{"compound": "bulk GaSb (F-43m) in which 1.56% of the antimony sites are occupied by carbon (impurity density 2.7×10²⁰ cm⁻³)", "system": "neutral dopants in a periodic supercell, lattice constants fixed at the undoped r2SCAN+rVV10 values, without SOC", "method": "r²SCAN", "remark": "not checked against measurements", "energy shift on doping of the lowest component of the split conduction band minimum [eV]": -0.273, "fraction of conduction-band-edge spectral weight in the lowest of the split levels [%]": 53, "dopant-induced shift of the second-lowest CBM sublevel [eV]": 0.141, "spectral weight of the second-lowest level of the split conduction band edge [%]": 38}
{"compound": "reaction Al(C2H5)2(acac)* → Al(C2H5)2* + acac* on Al/Cu-terminated θ-CuAl2(101)", "system": "acac: acetylacetonate", "method": "r2SCAN+rVV10//rev-vdW-DF2", "remark": "the same calculation in rev-vdW-DF2 missed its lab check; the barrier may be far too high, as the path may not begin at the reactant's lowest pose; DFT didn't follow the whole path", "forward barrier E_a,fwd, referenced to the adsorbed reactant [eV]": 0.81, "TS energy vs. gas-phase reactant [eV]": -0.57}
{"compound": "fluorinated monoclinic HfO2(001), with 7.6 bridging F per nm²", "system": "surface O atom (bonded to 2 Hf, and to Si of the adsorbate; 0.1 Å below the adsorbate-free surface's top heavy atom) beside reacted trisilylamine (split into H6NSi2 (on Hf) and SiH3 (on O)), coverage 0.95 per nm²", "method": "HSE06 ΔSCF on r2SCAN+rVV10 geometries", "remark": "its lab check passed, but had no case like this; one of several forms of this termination; the surface is metastable, as it has a lower form; other products may be lower", "O 1s BE (vs. E_vac of the adsorbate-free surface, one-point calibration to experiment) [eV]": 537.58, "O 1s core-level shift with respect to the substrate line [eV]": 1.10}
{"compound": "the reactant complex of the gas-phase abstraction Rh(MeCp)(chd) + O → Rh(cyclo[C(CH2)CHCHCHCH])(chd) + OH", "system": "triplet; chd: 1,3-cyclohexadiene", "method": "ωB97M-V//ωB97X-D3(BJ)", "remark": "not checked against measurements", "H − H(separated reactants) at 298 K [kJ mol⁻¹]": -174.8}
{"compound": "clean Ir(111) surface", "system": "O atom (in C2CoNO3; bonded to N) of reacted Co(CO)3(NO) (split into C2CoNO3 (on Ir) and CO (on Ir)), θ = 0.98 nm⁻²", "method": "PBEsol ΔSCF on r2SCAN+rVV10 geometries", "remark": "its lab check passed, but had no case like this; other products may be lower", "O 1s binding energy (referenced to the Fermi level, calibrated to one measured line) [eV]": 531.45}
{"compound": "(111) surface of aluminum, initially bare, with 10.9 chlorine atoms added per square nanometer", "system": "recoil ejection of Cl from the surface, outermost Cl atom with 1 Cl-Al bond to the surface, recoil along the outward surface normal, 0.83 nm² cell, 0 K", "method": "RPBE on r2SCAN geometries", "remark": "the same calculation in r2SCAN missed its lab check on differences between elements' cohesive energies", "frozen-geometry removal energy E_rem of neutral Cl [eV]": 4.68}
{"compound": "hydrogen-free silicon oxycarbide glass with 9 atomic percent carbon (simulated as Si42C10O64)", "system": "reaction Si-C + HCl → Si-Cl + H-C of one molecule with one Si-C bond, on average for 3 bonds taken as representative", "method": "rev-vdW-DF2 on r2SCAN+rVV10 geometries", "remark": "the same calculation in r2SCAN+rVV10 missed its lab check on reaction energies; the glass is a bond-switching model", "Δ_rE relative to the infinitely separated molecule and glass, negative if exoergic [eV]": 1.64}
{"compound": "a single Zn adatom at an A step (with a square microfacet) of Pd(111)", "method": "GGA-PBEsol", "remark": "the same calculation in r2SCAN+rVV10 missed its lab check on barriers", "terrace migration energy for hopping, upper terrace [eV]": 0.128, "diffusion barrier for hopping along the lower step edge [eV]": 0.468, "descent saddle-point energy for the hop mechanism, relative to the upper-edge adsorption site [eV]": 0.376, "ΔE_ES for the hopping mechanism, E_TS(descent) − E_TS(terrace) [eV]": 0.285, "step-down diffusion barrier via atomic exchange, relative to the upper-edge site [eV]": 0.430, "E_ES (exchange), descent saddle relative to terrace saddle [eV]": 0.339}
{"compound": "clean InAs(110)", "system": "reaction Zn(CH3)2(g) → ZnCH3* + CH3* (dissociative adsorption; ZnCH3 goes to the As atom and CH3 to the In atom) at two bonded surface atoms (bare In and bare As), 1.57 nm² cell", "method": "rev-vdW-DF2//r2SCAN+rVV10", "remark": "r2SCAN+rVV10 missed its lab check on barriers", "activation energy with respect to the adsorbed reactant [eV]": 0.37, "relative energy of the transition state (zero = separated reactants) [eV]": -0.16, "E_a,rev [eV]": 0.67, "maximum uphill energy along the reaction pathway, from any state to any later one [eV]": 0.37}
{"compound": "wurtzite GaN", "system": "(Cd_Ga + V_Ga) complex, M_tot = 3 μ_B at q = -1, M_tot = 2 μ_B at q = -2", "method": "DD-r2SCAN", "remark": "the spin is unsure; the pair isn't bound at some charges", "configuration coordinate displacement ΔQ for the -1/-2 transition [amu^½ Å]": 1.75, "max. atomic displacement, -1/-2 [Å]": 0.12}
{"compound": "TiCl4 on unpassivated, bare Ag(111)", "system": "undissociated, 0.87 molecules/nm²", "method": "r2SCAN+rVV10 in VASP", "remark": "this method missed its lab check", "binding energy to the surface (negative if bound) [eV]": -0.88}
{"compound": "bare (0001) surface of β-Si3N4 in a reconstructed form", "system": "one impact of a neutral 5 eV H atom, incidence angle 0° from the normal, aimed 0.1 Å from the highest Si, line passing an Si (0.6 Å below the top) at 0.10 Å and an N (at the top) at 1.66 Å, 0 K, depths below the host's topmost atom, negative if above", "method": "r2SCAN molecular dynamics", "remark": "one trajectory, not a mean", "shortest projectile–atom distance in the 0.3 fs snapshot [Å]": 2.97, "shortest projectile–atom distance in the 2.3 fs snapshot [Å]": 2.44, "shortest projectile–atom distance in the 4.3 fs snapshot [Å]": 1.81, "shortest projectile–atom distance in the 6.4 fs snapshot [Å]": 1.19, "shortest projectile–atom distance in the 7.6 fs snapshot [Å]": 1.02, "shortest projectile–atom distance in the 10.1 fs snapshot [Å]": 1.55}